| formula | symmetry | case | theory | remark | result |
|---|---|---|---|---|---|
| silicon | Fd-3m | Be interstitial at the perfect 60° dislocation, Burgers vector 1/2⟨110⟩, line along ⟨110⟩, glide plane (111), core structure: glide set, with a 5/7 ring and its core atoms paired along the line, one defect per 15.4 Å of line | r2SCAN | not checked against measurements | transition level above the bulk valence band (+2/+1, in the bulk) 0.14 eV; transition level above the bulk valence band (+1/0, in the bulk) 0.55 eV |
| silicon carbide | P6<sub>3</sub>mc | Na interstitial at an a-type TED, 4H polytype, Burgers vector 1/3⟨11-20⟩, line along [0001], glide plane (1-100), lowest core structure found, one defect per 10.1 Å of line | r2SCAN | not checked against measurements | transition level above the bulk valence band (+1/0, at the core) 0.88 eV; transition level above the bulk valence band (0/-1, at the core) 1.04 eV |
| gallium arsenide | F-43m | Ga vacancy at the Ga-type core of the Frank partial of vacancy character, Burgers vector 1/3⟨111⟩, line along ⟨110⟩, fault plane (111), lowest core structure found, one defect per 16.0 Å of line | r2SCAN | not checked against measurements; includes the potential of a charged line, which depends on the cell | transition level above the bulk valence band (+1/-1, at the core) 0.18 eV |
| gallium nitride | P6<sub>3</sub>mc | copper on the gallium sublattice at a threading mixed dislocation with b = 1/3⟨11-23⟩, Burgers vector 1/3⟨11-23⟩, line along [0001], glide plane (1-100), lowest core structure found, one defect per 10.4 Å of line | r2SCAN | not checked against measurements | transition level above the bulk valence band (0/-1, at the core) 1.11 eV; transition level above the bulk valence band (+1/0, in the bulk) 0.19 eV; transition level above the bulk valence band (0/-1, in the bulk) 0.92 eV; transition level above the bulk valence band (-1/-2, in the bulk) 2.29 eV |
| aluminum nitride | P6<sub>3</sub>mc | titanium on the aluminum sublattice at a threading mixed dislocation with b = 1/3⟨11-23⟩, Burgers vector 1/3⟨11-23⟩, line along [0001], glide plane (1-100), lowest core structure found, one defect per 10.0 Å of line | HSE06 on r2SCAN geometries | not checked against measurements | transition level above the bulk valence band (0/-1, in the bulk) 4.93 eV |
| indium phosphide | F-43m | Ni substituting for In at the P core of the Lomer edge dislocation, Burgers vector 1/2⟨110⟩, line along ⟨110⟩, glide plane (001), core structure: 5/7 ring, one defect per 16.7 Å of line | r2SCAN | not checked against measurements; the crystal between the cell's cores is strongly sheared | transition level above the bulk valence band (0/-1, in the bulk) 0.40 eV |
| zinc telluride | F-43m | chlorine on the tellurium sublattice at the Te-core 30° Shockley partial dislocation, Burgers vector 1/6⟨112⟩, line along ⟨110⟩, glide plane (111), lowest core structure found, one defect per 17.3 Å of line | r2SCAN | not checked against measurements | transition level above the bulk valence band (+1/-1, in the bulk) 1.44 eV |
| boron arsenide | F-43m | Ge_As at the B core of the 30° Shockley partial dislocation, Burgers vector 1/6⟨112⟩, line along ⟨110⟩, glide plane (111), core structure: glide set, with its core atoms paired along the line, one defect per 13.5 Å of line | r2SCAN | not checked against measurements; includes the potential of a charged line, which depends on the cell | transition level above the bulk valence band (0/-1, at the core) 0.22 eV |
| germanium | Fd-3m | copper on the germanium site at the undissociated screw dislocation, Burgers vector 1/2⟨110⟩, line along ⟨110⟩, core structure: glide set, reconstructed with a double period, one defect per 16.1 Å of line | r2SCAN | not checked against measurements | transition level above the bulk valence band (0/-1, in the bulk) 0.06 eV; transition level above the bulk valence band (-1/-2, in the bulk) 0.25 eV |
| cadmium telluride | F-43m | sodium on the cadmium site at the undissociated screw dislocation, Burgers vector 1/2⟨110⟩, line along ⟨110⟩, core structure: shuffle set, in the middle of a six-membered ring, one defect per 18.5 Å of line | r2SCAN | not checked against measurements | transition level above the bulk valence band (+1/-1, at the core) 0.27 eV |
| gallium antimonide | F-43m | oxygen on the antimony sublattice at the Sb-core 30° Shockley partial dislocation, Burgers vector 1/6⟨112⟩, line along ⟨110⟩, glide plane (111), core structure: glide set, with its core atoms paired along the line, one defect per 17.3 Å of line | r2SCAN | not checked against measurements | transition level above the bulk valence band (+1/-1, in the bulk) 0.17 eV |
| zinc oxide | P6<sub>3</sub>mc | arsenic on the oxygen sublattice at a threading mixed dislocation with b = 1/3⟨11-23⟩, Burgers vector 1/3⟨11-23⟩, line along [0001], glide plane (1-100), lowest core structure found, one defect per 10.4 Å of line | r2SCAN | not checked against measurements | transition level above the bulk valence band (+2/+1, at the core) 0.51 eV |
| zinc sulfide | F-43m | P_S at the Zn core of the 30° Shockley partial dislocation, Burgers vector 1/6⟨112⟩, line along ⟨110⟩, glide plane (111), core structure: glide set, unreconstructed, one defect per 15.2 Å of line | r2SCAN | not checked against measurements | transition level above the bulk valence band (0/-1, in the bulk) 0.46 eV |